## OH-terminated α-cristobalite SiO2(101) bearing 4.9 single Si–OH groups per square nanometer, N atom (in a molecule with no bond to the surface; bonded to 3 H; accepting an H bond from O, donating an H bond to O) of intact adsorbed NH3, coverage = 0.61/nm2
PBEsol ΔSCF on r2SCAN+rVV10 geometries results
remark: not checked against measurements
N 1s core-level shift with respect to N bound to 3 H atoms in gaseous NH3: 0.28 eV

## amorphous InGaZnO4 of low density (4.75 g/cm³), O atom (neighbours Ga at 1.81 Å (which has 4 O), Zn at 1.86 Å (3 O), Ga at 1.99 Å (3 O); 2.67 Å from the defect) at an O vacancy holding two H (charge 0; as two H on metals; the missing O was bonded to 1 Ga and 2 Zn; nearest metals Ga at 1.8 Å, Zn at 2.0 Å, Zn at 2.8 Å, In at 2.9 Å and Ga at 3.7 Å)
LAK ΔSCF on r2SCAN geometries results
remark: not checked against measurements; a learned potential made the glass
O 1s chemical shift in binding energy, referenced to the average of all O sites in the defect-free film: 0.60 eV

## amorphous HfO2 with 6.7 OH per nm², dichlorobis(cyclopentadienyl)hafnium adsorbed on a full inhibitor layer of acetylacetone (enol) (bound by Hacac + OH* → C5H7O2* + H2O; 3.3 per nm²), less one molecule per cell,, 1.19 nm² cell, gas at 10 Pa
transition-state theory on HSE06-D3(BJ)//r2SCAN+rVV10 results
remark: not checked against measurements; one patch of a glass that a learned potential made; with estimated vibrations
log10 θeq of the intact molecule at 250 °C, neglecting reactions: -7.3

## single W adatom on clean Si(100)-p(2×2) with buckled dimers
r2SCAN+rVV10 results
nearest-neighbor Si distance at the saddle point of the minimum-barrier hop: 2.43 Å
Δz from the clean surface's topmost atom, at the saddle point of the hop with the lowest activation energy: 1.22 Å
net atomic charge from Bader analysis at the saddle of the easiest hop: 0.24 e
abs(ms) of the adatom from Hirshfeld partitioning, saddle point of the lowest-barrier hop: 3.47 μ_B

## reaction of adsorbed SiF with adsorbed H to form adsorbed HF and adsorbed Si on ruthenium (0001)
harmonic transition-state theory on r2SCAN+rVV10//rev-vdW-DF2 results
remark: the same calculation in rev-vdW-DF2 missed its lab check on barriers
log10 of the forward rate constant in s⁻¹ at 200 °C, per site at unit coverages: -13.9
log10 of the forward rate constant in s⁻¹ at 300 °C, per site at unit coverages: -9.1
log10 of the forward rate constant in s⁻¹ at 400 °C, per site at unit coverages: -5.7
log10 of the reverse reaction rate per site in s⁻¹ at unit coverages and 300 °C: 9.2